Task: estimate the r2SCAN+rVV10 result for KCa(CO3)F (potassium calcium carbonate fluoride) (space group P-6m2).
Answer: magnetic moment 0.0 μB per atom

Task: estimate the r2SCAN+rVV10 result for ScOs2 (space group Fd-3m).
Answer: magnetic moment 0.0 μB per atom

Task: estimate the r2SCAN+rVV10 result for Ga2Sc5Sb (space group I4/mcm).
Answer: shear modulus 45 GPa and Young's modulus 114 GPa

Q: What does r2SCAN+rVV10 give for GaSiSe3 (space group P-31m)?
A: The formation energy is -0.5 eV per atom.